Calculated properties

- W$_{2}$C (tungsten semicarbide) in P$\bar{3}$1m, #162, vacancy-mediated Ge diffusion, on the W sublattice, in a pair with one W vacancy: DFT-r2SCAN q$_{Bader}$(Ge) at the transition state 0.33 e, μ(Ge) at the transition state 0 μ_B, V$_{rel}$ (saddle point) -1.9 Å^3, nearest germanium-carbon distance at the transition state 2.14 Å, nearest germanium-tungsten distance at the transition state 2.51 Å
- bare Ge(100) p(2×2) surface with tilted dimers, surface Ge atom (bonded to 3 Ge, and to O of the adsorbate; 0.4 Å below the adsorbate-free surface's top heavy atom) beside the adsorbed product of the step H2O → OH* + H* (H2O dissociates at a bond to H), coverage 0.78 × 10¹⁴ cm⁻²: r2SCAN on r2SCAN+rVV10 geometries (remark: the product may have lower forms) ground-state partial charge on Ge from Bader analysis 0.65 e, final-state Bader charge of Ge, including the core-hole charge 0.42 e
- TaN in P-62m, Ge migration by the interstitial mechanism: DFT-r2SCAN Bader charge on Ge in the most stable configuration -0.74 e, m_Ge, lowest-energy state 0 μ_B, relaxation volume in the lowest-energy state 20.3 Å^3, shortest Ge–N interatomic distance in the most stable configuration 2.21 Å, shortest Ge–Ta interatomic distance in the most stable configuration 2.32 Å
- ZrN (zirconium mononitride) in Fm$\bar{3}$m, #225, additional atom of germanium, kick-out configuration on an N site: DFT-r2SCAN partial charge on germanium from Bader analysis -0.92 e, Ge magnetic moment 0 μ_B, relaxation volume ΔV$_{rel}$ 24.6 Å^3, d$_{min}$(Ge-N) 1.85 Å
- ScAl in Pm$\bar{3}$m, #221, vacancy-mediated Ge diffusion, on the Al sublattice, in a pair with one Al vacancy: DFT-r2SCAN Bader charge on Ge in the most stable configuration -1.96 e, m_Ge, lowest-energy state 0 μ_B, relaxation volume in the lowest-energy state -5.2 Å^3, shortest Ge–Sc interatomic distance in the most stable configuration 2.82 Å, shortest Ge–Al interatomic distance in the most stable configuration 3.44 Å
- Ge atom inserted into amorphous W$_{2}$C, relaxation started from the biggest holes in the network, averaged over sites: DFT-r2SCAN (remark: a learned potential made the glass) Bader charge of Ge at the transition state of the easiest hop -0.23 e, Bader atomic volume of Ge at the saddle point of the lowest-barrier jump 15.0 Å^3, magnetic moment of Ge at the saddle point of the lowest-barrier hop 0 μ_B, shortest interatomic distance to Ge at the saddle point of the minimum-barrier jump 2.21 Å
- Re (rhenium) in P6$_{3}$/mmc, #194, Ge$_\text{Re}$ center: DFT-r2SCAN partial charge on germanium from Bader analysis -0.13 e, Ge magnetic moment 0 μ_B, relaxation volume ΔV$_{rel}$ -0.1 Å^3, d$_{min}$(Ge-Re) 2.76 Å
- Ge at an Zr site in a-Ni$_{50}$Zr$_{50}$, averaged over the different sites: DFT-r2SCAN (remark: a learned potential made the glass) Bader partial charge of germanium -0.70 e, volume assigned to germanium by Bader partitioning of the charge density 19.4 Å^3, atomic magnetic moment of Ge 0 μ_B, shortest interatomic distance from Ge 2.46 Å
- Ge atom inserted into amorphous TiSi, relaxation started from the biggest holes in the network, averaged over sites: DFT-r2SCAN (remark: a learned potential made the glass) Bader partial charge of germanium at rest, not at the saddle point -1.12 e, atoms-in-molecules (AIM) volume of Ge at its stable site 19.9 Å^3, magnetic moment of Ge at rest 0 μ_B, nearest-neighbor distance of Ge in the relaxed structure 2.43 Å
- extra Ge atom in amorphous SiO$_{2}$ with one OH group per six Si, total charge 0, sample mean over the set of cells: DFT-r2SCAN (remark: the glass is a bond-switching model) Bader charge of Ge in the initial-state minimum before the hop 1.32 e, initial-state total magnetic moment for migration 0.0 μ_B, d$_{min}$(Ge–X), X = any atom, migration initial state 1.74 Å, initial-state strain energy of the glass matrix for migration 6.31 eV
- HfN in Fm-3m, Ge migration by the interstitial mechanism: DFT-r2SCAN Bader charge on Ge in the most stable configuration -1.00 e, m_Ge, lowest-energy state 0 μ_B, relaxation volume in the lowest-energy state 24.9 Å^3, shortest Ge–N interatomic distance in the most stable configuration 1.84 Å
- Si$_{0.5}$Ge$_{0.5}$(100) with Si–OH and Ge–H on every dimer, alternating sides along the dimer row, surface Ge atom (bonded to 3 Si, and to Sn of the adsorbate; 1.5 Å below the adsorbate-free surface's top heavy atom) beside reacted Sn(NMe2)4 (turned into C8H26N4Sn (with H2 from the slab, on Ge)), coverage 0.82 × 10¹⁴ cm⁻²: r2SCAN on r2SCAN+rVV10 geometries (remark: one random arrangement of the alloy; other products may be lower) ground-state partial charge on Ge from Bader analysis -0.36 e, final-state Bader charge of Ge, including the core-hole charge -0.89 e